Computed values

TiRuAs (P-62m) by r2SCAN meta-GGA => heat of formation -0.77 eV per atom
RhCo2Mo (Ama2) by r2SCAN meta-GGA => heat of formation 0.00 eV per atom
Ac3SbN2 (Cmcm) by r²SCAN+rVV10 => heat of formation -1.37 eV per atom
C24H26N2O2Si2 (P-1) by r²SCAN+rVV10 => heat of formation -0.06 eV per atom
SmPmO2Cl2 (P4mm) by r2SCAN meta-GGA => heat of formation -3.42 eV per atom
PbAg3Na4F12 (Im-3) by r2SCAN meta-GGA => heat of formation -2.16 eV per atom
HgBiN (P-1) by r²SCAN+rVV10 => heat of formation 0.11 eV per atom
RbLaSe2 (P63/mmc) by r²SCAN+rVV10 => heat of formation -2.08 eV per atom
NpPt (Cmcm) by r2SCAN meta-GGA => heat of formation -1.07 eV per atom
SnGa3In6 (R32) by r2SCAN meta-GGA => heat of formation 0.07 eV per atom
Sr3Ag3Ga (C2/m) by r2SCAN meta-GGA => heat of formation -0.31 eV per atom
NpSrKO4 (I4mm) by r²SCAN+U => heat of formation -2.96 eV per atom
AuPd3Cr (C2/c) by r2SCAN meta-GGA => heat of formation -0.15 eV per atom
Ru3VTa2 (Pmma) by r2SCAN meta-GGA => heat of formation -0.34 eV per atom
PtMg2Ca (Pnma) by r2SCAN meta-GGA => heat of formation -0.68 eV per atom
MnRb3Cl6 (P2_1/c) by r²SCAN+U+rVV10 => heat of formation -1.86 eV per atom
rutile hafnia (P4_2/mnm) by r2SCAN meta-GGA => heat of formation -3.76 eV per atom; vs experimental value: HfO2 (phase not stated): formation enthalpy -271 kcal/mol, or -3.92 eV/atom (298 K)
K2NaOI (P4/mmm) by r²SCAN+rVV10 => heat of formation -1.43 eV per atom
Bi2Pt7PdSb2 (I4/mmm) by r2SCAN meta-GGA => heat of formation -0.25 eV per atom
RbPSe2S (Immm) by r²SCAN+rVV10 => heat of formation -0.69 eV per atom
CrCa2F6 (P4_2/mnm) by r²SCAN+U => heat of formation -3.65 eV per atom
DyNaS2 (R-3m) by r2SCAN meta-GGA => heat of formation -2.15 eV per atom
FeCoLaCaO6 (Pc) by r²SCAN+U => heat of formation -2.40 eV per atom
NpAc2LiS5 (Cmc2_1) by r2SCAN meta-GGA => heat of formation -2.25 eV per atom
InAuV4C2 (P-6m2) by r2SCAN meta-GGA => heat of formation -0.44 eV per atom
UCaRa2O6 (C2/m) by r2SCAN meta-GGA => heat of formation -3.34 eV per atom
C6H12CoN8O8 (P-1) by r²SCAN+rVV10 => heat of formation -0.35 eV per atom
NiFe3 (I4/mmm) by r2SCAN meta-GGA => heat of formation -0.01 eV per atom
Au3GaSn2 (I4/mmm) by r2SCAN meta-GGA => heat of formation -0.07 eV per atom
V3MnSe6 (R3) by r2SCAN meta-GGA => heat of formation -0.91 eV per atom
PtNiSr (P6_3/mmc) by r2SCAN meta-GGA => heat of formation -0.51 eV per atom
PrIG (Fe5Pr3O12) by r²SCAN+U => heat of formation -2.50 eV per atom